First-principles data

* orthorhombic Ga3BNSb3 [Amm2, no. 38], on the lattice of Ga3BNAs3: HSE06 calculated band gap 0.00 eV
* ScAgCuIn [F-43m], +2% biaxial strain in the (001) plane: r2SCAN+SOC volume 17.9 Å³/atom
* orthorhombic RbAsSe3 [Immm, no. 71]: optB88-vdW volume 32.2 Å³/atom
* monoclinic Ag2KCs3P2 [Pm, no. 6]: HSE06 formation energy -0.33 eV/atom
* monoclinic HfSrO3 [C2/m, no. 12]: r2SCAN+D3(BJ) static dielectric constant 12.1; vs expt.: HfSrO3 (Pnma): static permittivity = 19 (approximate value)
* trigonal MoHfSi2C4 [P3m1, no. 156]: HSE03 (remark: doubtful: the cell is unstable against strain in DFT) elastic constant C11 337.2 GPa, elastic constant C12 147.9 GPa, elastic constant C13 114.9 GPa, elastic constant C33 423.5 GPa, elastic constant C44 -110.6 GPa
* pyrite-type GeN2, at 5 GPa: AM05 calculated band gap 2.72 eV
* triclinic SnHgNa2SeS3 [P1, no. 1]: PBEsol static dielectric constant 10.6